Calculated properties

r2SCAN meta-GGA predicts that CuGePS (space group Pca21) has a crystal density of 4.42 g/cm^3, an energy above the lowest-energy combination of other phases of 7 meV atom⁻¹ and a cohesive energy per atom of 3.81 eV/atom.

r2SCAN+rVV10 predicts that Sb3Te2S2(001) (space group C2/m) (remark: perhaps lowered by a distortion) has a γ_surf of 0.19 J m⁻².

evGW0 predicts that Zn3TeS2 (space group Cc) has a calculated bandgap of 3.11 eV.

r2SCAN-L predicts that CaZrV2O8 (space group I-4m2) (element: O) has an average σ_iso(¹⁷O) of -350 ppm and a site-to-site variation in ¹⁷O isotropic magnetic shielding of 2 ppm.